formula & system & method & remark & co-adsorption energy of the two reactant molecules (negative if bound) [eV] \\
\hline
a-SiO2 with a free-OH surface coverage of 1.4 groups/nm² & etch step (*O)3Si(OH) + HF(g) + HF(g) → (*O)3SiF + HF(g) + H2O(g) (HF replacing OH, with a second HF as the proton's relay), at the Si atom initially coordinated to four O atoms at 1.62, 1.64, 1.64 and 1.66 Å, breaking the 1.62 Å bond, 1.45 nm² supercell & HSE06-D3(BJ)//r2SCAN+rVV10 with a ωB97M-V cluster correction & not checked against measurements; one patch of a glass that a learned potential made; one site of one small amorphous model; the surface is metastable, as it has a lower form & -0.86 \\